DFT results

Q: What does r2SCAN give for rhombohedral MgRh2RuO6 (R3, rhombohedral)?
A: The average electron effective mass is 2.90 mₑ.

Task: estimate the r2SCAN result for orthorhombic IrPd2Zn8 (Immm, orthorhombic) (remark: metallic, and in good metals electrons carry most of the heat).
Answer: Pugh's ductility index (B/G) 3.54, longitudinal sound velocity vL 4.35 km s⁻¹, shear wave velocity 1.97 km s⁻¹, mean sound speed 2.22 km s⁻¹, Debye temp. 272 K and theoretical minimum κL 0.78 W/(m·K)

Task: estimate the r2SCAN result for trigonal Cs2Pb2Si2O7 (P-3m1, trigonal).
Answer: Si-site Vzz 2.98 ×10²¹ V/m² and EFG asymmetry parameter η at the Si site 0.00

Task: estimate the r2SCAN+rVV10 result for orthorhombic NaCa2Br5 (Cmcm, orthorhombic).
Answer: electron effective mass for density of states calculations 0.39 mₑ, effective conduction band density of states (300 K) 6e+18 cm^-3, energy of the next conduction band above the lowest one 0.34 eV, hole effective mass mp* 1.4 mₑ, hole density-of-states effective mass 3.7 mₑ and effective density of states in the valence band at 300 K 1.8e+20 cm^-3